Computed values

With r2SCAN+rVV10 shifted to the HSE06 gap, we obtain for monoclinic C3H10Cl2N2 (P21/c) a refractive index at long wavelengths of 1.64, an electronic permittivity of 2.70, a refractive index at 589 nm of 1.66, a birefringence at long wavelengths of 0.088, a birefringence at 589 nm of 0.093 and a Abbe number of 57.

With HSE06, we obtain for RbYbO2 (R-3m) a calculated band gap of 4.59 eV.